[HSE06 with spin-orbit coupling] BeCdSn2As4 (space group I-4): E_g,dir − E_g (HSE06+SOC) = 0.00 eV, decrease in the HSE06 bandgap on including SOC = 0.12 eV
[HSE06, as a correction to r2SCAN+rVV10] Ga2AlAsSe3 (001) surface (space group Cm) (remark: from the mean of two faces 0.7 eV apart): IP (HSE06) = 5.92 eV, E_vac − E_CBM (HSE06, most stable face) = 4.54 eV
[r2SCAN+rVV10] Sc8SnSb5 (space group I-4) (remark: 45% if the elements aren't told apart): percentage of total facet area from the dominant form in the equilibrium morphology = 22 %
[r2SCAN+U] cesium peroxide (space group Immm), no spin: theoretical smallest direct gap = 2.20 eV